DFT results

We ran PBEsol+SOC on a germanium dopant on an oxygen site (next to 6 Ba) in tetragonal tribarium silicate (Ba3SiO5) in I4/mcm, tetragonal (1 in 20) and found that its net spin moment of the cell is 2 μB, its largest spin moment on one atom is 0.620 μB and its largest orbital moment on one atom, in size is 0.027 μB.
We ran HSE06 on rhombohedral Mn2CrGeS6 in R3, rhombohedral and found that its density of states within about 0.4 eV of the Fermi level is 0.278 states/eV per atom, its spin polarisation near the Fermi level is 26.67 % and its largest spin moment on one atom is 4.156 μB.